First-principles data

[HSE06] monoclinic Ni4ZnSb (space group C2/m) (remark: without LO-TO splitting): highest Γ-point phonon frequency = 253 cm^-1